Simulation summary

r2SCAN+rVV10 run on ReMn2Ga (space group Fm-3m) finished: formation energy = 0.08 eV/atom
rVV10 run on C8H9NS (space group P-1) finished: formation energy = -0.12 eV/atom
LDA run on neptunium disilicide (space group C2/c) finished: formation energy = -0.12 eV/atom
rev-vdW-DF2 run on TaZr2HfSe8 (space group P2/m) finished: formation energy = -1.20 eV/atom
r2SCAN run on RuInSe4 (space group P21/c) finished: formation energy = -0.38 eV/atom
r2SCAN run on Bi6TeO12 (space group R-3) finished: formation energy = -1.32 eV/atom
r2SCAN+rVV10 run on Mo2Pt2Se5Te3 (space group P3m1) finished: formation energy = -0.30 eV/atom
PET-OMAD-S (machine-learned potential) run on Ag7Au3 (space group C2/m) finished: formation energy = -0.04 eV/atom
HSE06 run on beta-molybdenum digermanide (space group I4/mmm) finished: formation energy = -0.18 eV/atom
vdW-DF-C09 run on AlLaPbS4 (space group P2_1/m) (remark: doubtful: it includes the strain energy of another functional's geometry) finished: formation energy = -1.49 eV/atom
r2SCAN run on Ga5In3C6 (space group Pm) finished: formation energy = 0.67 eV/atom
HSE06 run on CrPdS4 (space group P2/m) (remark: doubtful: it includes the strain energy of another functional's geometry) finished: formation energy = -0.36 eV/atom
SCAN+rVV10 run on Pt2Zr2VS10 (space group P-3m1) (remark: doubtful: it includes the strain energy of another functional's geometry) finished: formation energy = -1.15 eV/atom
HSE06 run on Pt2NbSSe5 (space group P3m1) (remark: doubtful: it includes the strain energy of another functional's geometry) finished: formation energy = -0.61 eV/atom
LDA run on MoPbF6 (space group P312) (remark: doubtful: it includes the strain energy of another functional's geometry) finished: formation energy = -2.52 eV/atom
BEEF-vdW run on MoNbTe4 (space group Amm2) finished: formation energy = -0.31 eV/atom
MACE-MPA-0+D3(BJ) (machine-learned potential) run on LuAsO4 (space group I41/amd) finished: formation energy = -2.64 eV/atom
optPBE-vdW run on CoAlSn (space group Pnma) (remark: doubtful: it includes the strain energy of another functional's geometry) finished: formation energy = -0.20 eV/atom
RPA@r2SCAN run on Na2KCl3 (space group P-3m1) (remark: doubtful: it includes the strain energy of another functional's geometry) finished: formation energy = -2.17 eV/atom
PBEsol run on Co3Ca2P (space group R-3m) finished: formation energy = -0.24 eV/atom
PET-MAD-S 1.6 (machine-learned potential) run on NbWCN (space group P3m1) finished: formation energy = -0.43 eV/atom
PBEsol run on Ru2Sr3Se7 (space group I4/mmm) finished: formation energy = -0.91 eV/atom
PBEsol run on In4Ni3Pt2 (space group P3m1) finished: formation energy = -0.24 eV/atom
RPA@r2SCAN run on BaP (space group P-6m2) finished: formation energy = -1.12 eV/atom